Calculations on a substitutional Mn impurity at the Ga site next to a vacant N site (Mn_Ga–Va_N) in Ga1 N1 (charge +2, spin 3/2, about Cs symmetry, nucleus: Ga with 4 N at 1.94 to 1.98 Å, 3.27 Å from the atom with the most spin) with HSE06 (remark: may be spin-contaminated) yield a ⁶⁹Ga quadrupole coupling constant of 7.60 MHz, a η_EFG of 0.17, a Voronoi spin population of the atom of 0.006 electrons, a l = 0 projected spin population in the atom's PAW sphere of 0.004 electrons and a site-projected net spin of p character (PAW sphere) of 0.006 electrons.